DFT results

Within r²SCAN+rVV10, C12H8Cl3NO2S (P-1, No. 2) is found to have a theoretical bandgap energy of 3.95 eV.
LiSrBr3 (C2/c, No. 15) was studied in HSE, where its theoretical bandgap energy equals 5.57 eV.